Simulation summary

Hf3Ge (P1, No. 1), neutral Hf self-interstitial (Hf_{i}), 32-atom host supercell, Ge-rich regime by PET-MAD-S 1.6 (machine-learned potential) -> formation energy E_f 5.12 eV
La8As3PSe4 (R-3m), neutral P-on-As antisite, 32-atom cell, from the pure elements by r²SCAN -> formation energy E_f -0.06 eV
Mg6CoNiO8 (P4/mmm, No. 123), neutral Mg vacancy (VMg) (site 3 of 3), 32-atom supercell, referenced to the pure elements by GGA-PBEsol (remark: doubtful) -> formation energy E_f 4.76 eV
PbB2ZrO6 (R-3, No. 148), neutral O vacancy (VO), 30-atom supercell, referenced to the pure elements by r2SCAN+rVV10 (remark: doubtful: it includes the strain energy of another functional's geometry) -> formation energy E_f 6.45 eV
Rh2Cd5 (Pbam, No. 55), neutral interstitial Ar atom (Ar_{i}), 28-atom host supercell, Rh-rich regime by r²SCAN -> formation energy E_f 4.17 eV
CaGa3Al (I4mm), neutral Ca vacancy, 25-atom cell, from the pure elements by GGA-PBEsol -> formation energy E_f 2.52 eV
Cs2InF5 (P4/mmm, No. 123), neutral In vacancy (VIn), 32-atom supercell, referenced to the pure elements by r²SCAN -> formation energy E_f 13.82 eV
Zr3AlS (Cmcm, No. 63), neutral S self-interstitial (S_{i}), 30-atom supercell, referenced to the pure elements by HSE (remark: doubtful: it includes the strain energy of another functional's geometry) -> formation energy E_f -0.81 eV
Zr2In (P63/mmc), neutral H interstitial, 36-atom cell, Zr-rich by r2SCAN+D3(BJ) (remark: doubtful: it includes the strain energy of another functional's geometry) -> formation energy E_f -0.47 eV
Ti3Mo4RuN8 (Cm), neutral N vacancy (site 5 of 8), 32-atom cell, from the pure elements by GGA-PBEsol -> formation energy E_f 2.92 eV
Sr3Pd8Au (C2/m), neutral Pd-on-Sr antisite (16-fold site), 36-atom cell, from the pure elements by GAM (remark: doubtful: it includes the strain energy of another functional's geometry) -> formation energy E_f 1.27 eV
MgNbPt2 (P4/mmm, No. 123), neutral interstitial H atom (H_{i}), 32-atom supercell, referenced to the pure elements by r2SCAN+SOC (remark: doubtful: it includes the strain energy of another functional's geometry) -> formation energy E_f 0.31 eV